First-principles data

InGaZnO4 in a low-density amorphous state at 5.24 g/cm³, O atom (bonded to 1 In and 3 Zn; 3.34 Å from the defect) at an O vacancy holding one H (charge +1; as H on metal; the missing O was bonded to 2 Ga and 1 Zn; nearest metals Ga at 1.8 Å, Ga at 1.9 Å, Zn at 2.6 Å, Zn at 3.0 Å and Zn at 3.2 Å)
functional: r²SCAN
remark: not checked against measurements; a learned potential made the glass; without the cell's charged background, about 0.2 eV higher per unit of positive charge; with the core hole its sign may differ
initial-state chemical shift of the O 1s binding energy from its mean in the defect-free film: -0.23 eV
ΔE_B(O 1s, initial state) with respect to the same site in the defect-free cell: 0.07 eV

amorphous In2O3, O atom (bonded to 4 In; 3.04 Å from the defect) at an O vacancy holding one H (charge +1; as H on metal; the missing O was bonded to 3 In; nearest metals In at 2.3 Å, In at 2.7 Å, In at 2.8 Å, In at 2.8 Å and In at 3.6 Å)
functional: r²SCAN
remark: not checked against measurements; a learned potential made the glass; without the cell's charged background, about 0.2 eV higher per unit of positive charge; with the core hole its sign may differ
initial-state chemical shift of the O 1s binding energy from its mean in the defect-free film: 0.49 eV
ΔE_B(O 1s, initial state) with respect to the same site in the defect-free cell: 0.00 eV